First-principles data

We ran r2SCAN+U on Cs2UCl7 [C2/c] and found that its mean Bader charge (Cs) is 0.90 e, its mean Bader charge (U) is 2.57 e and its mean Bader charge (Cl) is -0.62 e. When LaRhPtSb$_2$ [P4/nmm] is calculated with r²SCAN, the mean Bader charge (La) is 1.63 e, the mean Bader charge (Rh) is -0.71 e, the mean Bader charge (Pt) is -1.26 e and the mean Bader charge (Sb) is 0.17 e. We ran r²SCAN on Ba$_2$Pt$_3$RuO$_{12}$ [R$\bar{3}$m] and found that its mean Bader charge (Ba) is 1.70 e, its mean Bader charge (Pt) is 1.84 e, its mean Bader charge (Ru) is 2.30 e and its mean Bader charge (O) is -0.93 e. We ran r²SCAN on CaCrCuAs$_2$ [I$\bar{4}$m2] and found that its mean Bader charge (Ca) is 1.47 e, its mean Bader charge (Cr) is 0.84 e, its mean Bader charge (Cu) is 0.06 e and its mean Bader charge (As) is -1.19 e. When BaCaAg2In2 [P-3m1] is calculated with r²SCAN, the mean Bader charge (Ba) is 1.28 e, the mean Bader charge (Ca) is 1.37 e, the mean Bader charge (Ag) is -0.89 e and the mean Bader charge (In) is -0.43 e. We ran r²SCAN on Cu$_4$Zn$_2$Ge [Cmmm] and found that its mean Bader charge (Cu) is -0.08 e, its mean Bader charge (Zn) is 0.20 e and its mean Bader charge (Ge) is -0.06 e. When AgNbO$_3$ [Pbcm] is calculated with r²SCAN, the mean Bader charge (Ag) is 0.72 e, the mean Bader charge (Nb) is 2.87 e and the mean Bader charge (O) is -1.20 e. When Zn$_4$Ga$_2$Al [R$\bar{3}$m] is calculated with r²SCAN, the mean Bader charge (Zn) is -0.08 e, the mean Bader charge (Ga) is -0.02 e and the mean Bader charge (Al) is 0.37 e. We ran r²SCAN on Mg$_3$Ag$_4$In$_2$Ga$_2$ [P$\bar{3}$m1] and found that its mean Bader charge (Mg) is 1.56 e, its mean Bader charge (Ag) is -1.00 e, its mean Bader charge (In) is 0.17 e and its mean Bader charge (Ga) is -0.52 e. When AcGaSe$_2$ [P2$_1$/m] is calculated with r2SCAN+rVV10, the mean Bader charge (Ga) is 0.41 e, the mean Bader charge (Ac) is 1.96 e and the mean Bader charge (Se) is -1.18 e. When Gd$_7$Rh$_3$ [P6$_3$mc] is calculated with r²SCAN, the mean Bader charge (Gd) is 0.95 e and the mean Bader charge (Rh) is -2.22 e. We ran r²SCAN on RuPd4Pt15 [P4/mmm] and found that its mean Bader charge (Ru) is 0.61 e, its mean Bader charge (Pd) is 0.18 e and its mean Bader charge (Pt) is -0.09 e. We ran r2SCAN+rVV10 on UO2Br [Cmcm] and found that its mean Bader charge (U) is 2.80 e, its mean Bader charge (O) is -1.12 e and its mean Bader charge (Br) is -0.56 e. We ran r²SCAN on Y$_3$Cu$_3$Zn$_8$ [Immm] and found that its mean Bader charge (Y) is 1.64 e, its mean Bader charge (Cu) is -0.38 e and its mean Bader charge (Zn) is -0.47 e. When WTeS [F$\bar{4}$3m] is calculated with r²SCAN, the mean Bader charge (W) is 1.14 e, the mean Bader charge (Te) is -0.37 e and the mean Bader charge (S) is -0.78 e. When Cu$_2$HgSnSe$_4$ [Pmn2$_1$] is calculated with r2SCAN+rVV10, the mean Bader charge (Cu) is 0.43 e, the mean Bader charge (Hg) is 0.40 e, the mean Bader charge (Sn) is 1.21 e and the mean Bader charge (Se) is -0.62 e. We ran r²SCAN on V$_5$TcSi$_2$ [P$\bar{4}$m2] and found that its mean Bader charge (V) is 0.65 e, its mean Bader charge (Tc) is -0.93 e and its mean Bader charge (Si) is -1.15 e. When CaYAgTe$_2$S [Cmcm] is calculated with r2SCAN+rVV10, the mean Bader charge (Ag) is 0.08 e, the mean Bader charge (Ca) is 1.52 e, the mean Bader charge (Y) is 1.90 e, the mean Bader charge (Te) is -1.12 e and the mean Bader charge (S) is -1.25 e. When TlMnCrO6 [C2] is calculated with r2SCAN+U, the mean Bader charge (Tl) is 1.76 e, the mean Bader charge (Mn) is 2.03 e, the mean Bader charge (Cr) is 2.19 e and the mean Bader charge (O) is -1.00 e. We ran r²SCAN on GdAu [Cmcm] and found that its mean Bader charge (Gd) is 1.58 e and its mean Bader charge (Au) is -1.58 e. We ran r²SCAN on LaPt$_2$Ge [Pnma] and found that its mean Bader charge (La) is 1.64 e, its mean Bader charge (Pt) is -0.94 e and its mean Bader charge (Ge) is 0.23 e. When Sr$_2$MgPt$_4$Sn$_3$ [P$\bar{4}$m2] is calculated with r²SCAN, the mean Bader charge (Sr) is 1.45 e, the mean Bader charge (Mg) is 1.54 e, the mean Bader charge (Pt) is -1.45 e and the mean Bader charge (Sn) is 0.46 e. We ran r²SCAN on Y$_2$Cu$_2$O$_2$TeSe [P4mm] and found that its mean Bader charge (Y) is 2.15 e, its mean Bader charge (Cu) is 0.29 e, its mean Bader charge (O) is -1.43 e, its mean Bader charge (Te) is -0.95 e and its mean Bader charge (Se) is -1.07 e. When NiBi3 [Pnma] is calculated with r2SCAN+rVV10, the mean Bader charge (Ni) is -0.30 e and the mean Bader charge (Bi) is 0.10 e.